DFT results

| Compound | Space group | Case | Theory | Ionization energy [eV] |
|---|---|---|---|---|
| LiBeBO3 | P-1 | (001) surface | DFT-r2SCAN | 6.77 |
| silver metagermanate (Ag2GeO3) | Cmc21 | (110)-oriented surface | DFT-r2SCAN | 6.63 |
| Mg4ZnSe5 | R3m | (11-20)-oriented surface | DFT-r2SCAN | 6.18 |
| wurtzite-stannite Cu2HgSiS4 | - | (010)-oriented surface | r²SCAN+rVV10 | 5.33 |
| Ca4HfN4 | P-1 | (01-1) surface | DFT-r2SCAN | 2.43 |
| ZnInGaSe4 | I-4 | (100)-oriented surface | DFT-r2SCAN | 6.04 |
| Ca3Ga2O6 | I4/mmm | (101)-oriented surface | r²SCAN+rVV10 | 5.42 |
| ZnAlPS | R3m | (11-20)-oriented surface | DFT-r2SCAN | 5.84 |
| AgZnGaS3 | I-42d | (110) surface | DFT-r2SCAN | 6.21 |
| AgIn3As2Se2 | P-4m2 | (001) surface | DFT-r2SCAN | 5.82 |
| CuGa3As2Te2 | C2 | (101) surface | DFT-r2SCAN | 5.05 |
| Zn2SeS | P-4m2 | (112) surface | r²SCAN+rVV10 | 6.10 |
| monoclinic Li2SnO3 | C2/c | (001) surface | DFT-r2SCAN | 5.05 |
| V2SiO4 | Fd-3m | (100)-oriented surface | r²SCAN+U | 4.49 |
| NaVO2(SeO4)·H2O | P21/c | (10-2) surface | DFT-r2SCAN | 7.97 |
| CuGaSiSe4 | I-4 | (100) surface | DFT-r2SCAN | 5.61 |